r2SCAN, of the electrons alone, at long wavelengths gives Hf2TiO6 (space group C2/c, #15) a birefringence of 0.128 and a refractive index of 2.221.